Calculated properties

Hf4Co2NiPd intermetallic (space group No. 25), 1/1 SL; DFT (r2SCAN); crystal density: 12.69 g cm⁻³; avg. NN distance rNN: 2.619 Å; unit-cell parameter a: 3.199 Å; cell parameter along the b axis: 4.174 Å; c lattice constant: 9.771 Å; average bond length from Ni to its 9 closest atoms: 2.660 Å
CdHgOTe (space group P-4), 2 + 2 superlattice; DFT (r2SCAN); crystal density: 7.710 g cm⁻³; avg. NN distance rNN: 2.392 Å; unit-cell parameter a: 5.842 Å; c lattice constant: 11.53 Å; average bond length from Cd to its 2 closest atoms: 2.217 Å; average bond length from Hg to its 2 closest atoms: 2.309 Å
tantalum sulfide (TaS2) (space group No. 166); r2SCAN+D3(BJ); crystal density: 6.869 g cm⁻³; avg. NN distance rNN: 2.465 Å; unit-cell parameter a: 3.363 Å; c lattice constant: 18.14 Å; average bond length from S to its 3 closest atoms: 2.465 Å [measured: TaS2 (phase not stated): density 6.86 g/cm³]
Ca2Ni3CuSiGe (space group No. 156), 1/1 SL; DFT (r2SCAN); crystal density: 5.034 g cm⁻³; avg. NN distance rNN: 2.474 Å; unit-cell parameter a: 4.029 Å; c lattice constant: 9.865 Å; average bond length from Si to its 6 closest atoms: 2.364 Å; average bond length from Ge to its 6 closest atoms: 2.358 Å
CoIrPt2Cu2 intermetallic (space group No. 12), 1/1 SL; DFT-PBEsol; crystal density: 16.15 g cm⁻³; avg. NN distance rNN: 2.595 Å; unit-cell parameter a: 11.59 Å; cell parameter along the b axis: 2.668 Å; c lattice constant: 5.204 Å; conventional unit cell angle β: 101.0 deg
Ba2Sr2SbBiO (space group No. 8), 2/2 SL; hybrid DFT (HSE06); crystal density: 5.505 g cm⁻³; avg. NN distance rNN: 2.943 Å; unit-cell parameter a: 18.30 Å; cell parameter along the b axis: 7.230 Å; c lattice constant: 7.262 Å; conventional unit cell angle β: 90.02 deg
BeMgCdSSe2 (space group No. 31), 2/2 SL; hybrid DFT (HSE06); crystal density: 4.125 g cm⁻³; avg. NN distance rNN: 2.386 Å; unit-cell parameter a: 3.955 Å; cell parameter along the b axis: 7.794 Å; c lattice constant: 17.54 Å; average bond length from Mg to its 4 closest atoms: 2.516 Å
Li4CaPbP2H2 (space group C2/m), 2 + 2 superlattice; DFT (r2SCAN); crystal density: 3.606 g cm⁻³; avg. NN distance rNN: 2.133 Å; unit-cell parameter a: 10.77 Å; cell parameter along the b axis: 3.958 Å; c lattice constant: 14.65 Å; conventional unit cell angle β: 91.05 deg
CsRbBr2Cl4 (space group No. 164), 3/3 SL; hybrid DFT (HSE06); crystal density: 3.195 g cm⁻³; avg. NN distance rNN: 2.659 Å; unit-cell parameter a: 6.297 Å; c lattice constant: 23.61 Å; average bond length from Rb to its 8 closest atoms: 3.612 Å; average bond length from Cs to its 8 closest atoms: 3.637 Å
Mn4FeCoGe2 (space group P-4m2), 2 + 2 superlattice; DFT-PBEsol (remark: doubtful); crystal density: 8.864 g cm⁻³; avg. NN distance rNN: 2.439 Å; unit-cell parameter a: 3.988 Å; c lattice constant: 11.30 Å; average bond length from Co to its 8 closest atoms: 2.449 Å; average bond length from Fe to its 8 closest atoms: 2.439 Å
A15 Ta3Ge (space group No. 223); DFT (r2SCAN); crystal density: 14.96 g cm⁻³; avg. NN distance rNN: 2.651 Å; unit-cell parameter a: 5.151 Å; average bond length from Ta to its 14 closest atoms: 2.993 Å [measured: Ta3Ge (Fe3P type, I-4): density 14.83 g/cm³ (X-ray density, X-ray powder diffraction)]
La4MgAgPb2 intermetallic (space group No. 123), 1/1 SL; DFT (r2SCAN); crystal density: 7.419 g cm⁻³; avg. NN distance rNN: 3.408 Å; unit-cell parameter a: 5.557 Å; c lattice constant: 7.989 Å; average bond length from Ag to its 8 closest atoms: 3.394 Å; average bond length from Mg to its 8 closest atoms: 3.450 Å
MgCu2SnSe2S2 (space group No. 16), 2/2 SL; DFT (r2SCAN); crystal density: 4.603 g cm⁻³; avg. NN distance rNN: 2.380 Å; unit-cell parameter a: 5.561 Å; cell parameter along the b axis: 5.646 Å; c lattice constant: 11.31 Å; average bond length from S to its 4 closest atoms: 2.381 Å
cobalt lithium gallium germanide (Co4LiGaGe2) (space group No. 123), 1/1 SL; DFT-PBEsol; crystal density: 8.574 g cm⁻³; avg. NN distance rNN: 2.428 Å; unit-cell parameter a: 3.983 Å; c lattice constant: 5.588 Å; average bond length from Ga to its 8 closest atoms: 2.423 Å; average bond length from Li to its 8 closest atoms: 2.442 Å
lithium copper aluminum sulfide (LiCuAl2S4) (space group No. 82); hybrid DFT (HSE06); crystal density: 2.748 g cm⁻³; avg. NN distance rNN: 2.287 Å; unit-cell parameter a: 5.424 Å; c lattice constant: 10.38 Å; average bond length from S to its 4 closest atoms: 2.317 Å
PtAuAg2 intermetallic (space group No. 166), 1/1 SL; DFT (r2SCAN); crystal density: 15.12 g cm⁻³; avg. NN distance rNN: 2.852 Å; unit-cell parameter a: 2.854 Å; c lattice constant: 28.38 Å; average bond length from Au to its 12 closest atoms: 2.884 Å; average bond length from Pt to its 12 closest atoms: 2.853 Å
TaNbPd2 intermetallic (space group No. 49), 2/2 SL; DFT (r2SCAN); crystal density: 12.27 g cm⁻³; avg. NN distance rNN: 2.694 Å; unit-cell parameter a: 6.036 Å; cell parameter along the b axis: 9.356 Å; c lattice constant: 4.665 Å; average bond length from Ta to its 14 closest atoms: 2.976 Å
Nb4Se3S3 (space group No. 6), 1/1 SL; DFT (r2SCAN); crystal density: 6.011 g cm⁻³; avg. NN distance rNN: 2.498 Å; unit-cell parameter a: 6.422 Å; cell parameter along the b axis: 3.418 Å; c lattice constant: 9.145 Å; conventional unit cell angle β: 104.1 deg
YbPdPtPb intermetallic (space group No. 123), 3/3 SL; DFT (r2SCAN) (remark: doubtful: two programs disagree under PBEsol); crystal density: 14.34 g cm⁻³; avg. NN distance rNN: 2.912 Å; unit-cell parameter a: 4.346 Å; c lattice constant: 25.07 Å; average bond length from Pd to its 12 closest atoms: 2.902 Å
Li2Nb2FeRuPb2 (space group P-4m2), 2 + 2 superlattice; hybrid DFT (HSE06); crystal density: 10.43 g cm⁻³; avg. NN distance rNN: 2.701 Å; unit-cell parameter a: 4.420 Å; c lattice constant: 12.56 Å; average bond length from Ru to its 8 closest atoms: 2.739 Å; average bond length from Fe to its 8 closest atoms: 2.684 Å
Ni2TeS6 (space group No. 162); DFT-PBEsol; crystal density: 4.848 g cm⁻³; avg. NN distance rNN: 2.337 Å; unit-cell parameter a: 6.060 Å; c lattice constant: 4.711 Å; average bond length from S to its 2 closest atoms: 2.307 Å
FeIr3 (space group Pm-3m); DFT-PBEsol (remark: not the ground state; doubtful); crystal density: 19.98 g cm⁻³; avg. NN distance rNN: 2.649 Å; unit-cell parameter a: 3.746 Å; average bond length from Fe to its 12 closest atoms: 2.649 Å [measured: density 19.3 g/cm³ (chengdeite, X-ray density), a = 3.792 Å (chengdeite)]
Au4In4BiSb (space group P-3m1), 1 + 1 superlattice; DFT (r2SCAN); crystal density: 10.66 g cm⁻³; avg. NN distance rNN: 2.825 Å; unit-cell parameter a: 4.523 Å; c lattice constant: 13.87 Å; average bond length from Sb to its 6 closest atoms: 2.991 Å; average bond length from Bi to its 6 closest atoms: 3.082 Å
Cu3Sn intermetallic (space group No. 194); DFT (r2SCAN); crystal density: 9.117 g cm⁻³; avg. NN distance rNN: 2.613 Å; unit-cell parameter a: 5.529 Å; c lattice constant: 4.257 Å; average bond length from Cu to its 12 closest atoms: 2.703 Å [measured: Cu3Sn (phase not stated): density 8.9 g/cm³ (298 K)]
CsAuSeS (space group Pmc21), 2 + 2 superlattice; hybrid DFT (HSE06); crystal density: 5.772 g cm⁻³; avg. NN distance rNN: 2.717 Å; unit-cell parameter a: 3.664 Å; cell parameter along the b axis: 8.340 Å; c lattice constant: 8.302 Å; average bond length from S to its 2 closest atoms: 2.381 Å
calcium magnesium lead phosphide (CaMgPb2P4) (space group No. 82), 1/1 SL; hybrid DFT (HSE06); crystal density: 4.400 g cm⁻³; avg. NN distance rNN: 2.616 Å; unit-cell parameter a: 6.217 Å; c lattice constant: 11.77 Å; average bond length from Mg to its 4 closest atoms: 2.585 Å; average bond length from Ca to its 4 closest atoms: 2.797 Å
Fe6AlCd intermetallic (space group No. 200), 1/1 SL; DFT-PBEsol; crystal density: 7.957 g cm⁻³; avg. NN distance rNN: 2.334 Å; unit-cell parameter a: 4.626 Å; average bond length from Al to its 12 closest atoms: 2.572 Å; average bond length from Cd to its 12 closest atoms: 2.601 Å
zirconium niobium carbide (ZrNbC) (space group No. 164), 2/2 SL; DFT (r2SCAN); crystal density: 6.976 g cm⁻³; avg. NN distance rNN: 2.233 Å; unit-cell parameter a: 3.212 Å; c lattice constant: 10.45 Å; average bond length from Nb to its 3 closest atoms: 2.195 Å; average bond length from Zr to its 3 closest atoms: 2.310 Å
magnesium manganese tungsten oxide (MgMnW2O8) (space group No. 3), 1/1 SL; hybrid DFT (HSE06) (remark: not the ground state); crystal density: 7.064 g cm⁻³; avg. NN distance rNN: 1.872 Å; unit-cell parameter a: 4.758 Å; cell parameter along the b axis: 5.736 Å; c lattice constant: 4.953 Å; conventional unit cell angle β: 90.93 deg
hafnium cadmium carbide (Hf2CdC) (space group No. 63); DFT (r2SCAN); crystal density: 11.76 g cm⁻³; avg. NN distance rNN: 2.378 Å; unit-cell parameter a: 3.263 Å; cell parameter along the b axis: 18.14 Å; c lattice constant: 4.596 Å; average bond length from Hf to its 2 closest atoms: 2.249 Å
BaSrAg4Al2 intermetallic (space group No. 12), 2/2 SL; DFT (r2SCAN); crystal density: 5.880 g cm⁻³; avg. NN distance rNN: 2.829 Å; unit-cell parameter a: 12.11 Å; cell parameter along the b axis: 4.334 Å; c lattice constant: 15.29 Å; conventional unit cell angle β: 90.32 deg
cerium silver gold germanide (Ce2AgAuGe2) (space group No. 156), 1/1 SL; DFT-PBEsol; crystal density: 9.381 g cm⁻³; avg. NN distance rNN: 2.757 Å; unit-cell parameter a: 4.459 Å; c lattice constant: 7.507 Å; average bond length from Ag to its 3 closest atoms: 2.589 Å; average bond length from Au to its 3 closest atoms: 2.597 Å